NaAsS2 (space group C2/c), (001) slab, 11.0 Å film | GGA-PBEsol | surface formation energy 0.19 J/m2
GaPt3Fe (space group C2/c), (100) slab, 8.7 Å film | HISS (remark: doubtful: it includes the strain energy of another functional's geometry) | surface formation energy 1.50 J/m2